{"formula": "ethanethiol on the clean Mo(110) surface", "case": "adsorbed as the whole molecule, 0.89 per square nanometre", "xc": "r²SCAN+rVV10", "remark": "at best metastable, as a reacted form is lower in r2SCAN+rVV10", "sum of the net atomic Bader charges over the adsorbate [e]": -0.21, "work function shift upon adsorption [eV]": -0.91}
{"formula": "wurtzite AlN with Sc on 16.7% of the cation sites", "case": "(0001) film at +1% biaxial strain, one quasi-random Al40Sc8N48 cell", "xc": "r²SCAN+rVV10", "volume per cation site [Å^3]": 22.11, "axial ratio": 1.541, "average internal parameter u": 0.3914, "average biaxial film stress σf (compressive negative) [GPa]": 3.7}
{"formula": "a-InGaZnO4 cooled at a rate of 3 × 10¹² K/s", "case": "In atom (neighbours O at 2.11, 2.14, 2.16, 2.23, 2.24 and 2.42 Å; nearest metal In at 3.13 Å; 4.88 Å from the defect) at an O vacancy (charge +1; the missing O was bonded to 2 In and 1 Ga; nearest metals In at 2.0 Å, Ga at 2.0 Å, In at 2.1 Å, Ga at 3.3 Å and Zn at 3.5 Å)", "xc": "r²SCAN", "remark": "a learned potential made the glass; it may ionize in a larger cell; this form is never the stable one in HSE06", "spin-up minus spin-down s-electron count in the atomic PAW sphere [electrons]": 0.002, "l = 1 projected spin population in the atom's PAW augmentation sphere [electrons]": 0.000, "atomic d spin population ρd within the PAW radius [electrons]": 0.000}
{"formula": "ZrO2 in the centrosymmetric, antipolar orthorhombic Pbca structure", "case": "pinned to the (111) surface mesh of the polar phase at -3% biaxial strain, own lowest-energy film orientation", "xc": "r²SCAN+rVV10", "average QTAIM atomic charge of Zr [e]": 2.68, "average QTAIM atomic charge of O [e]": -1.34}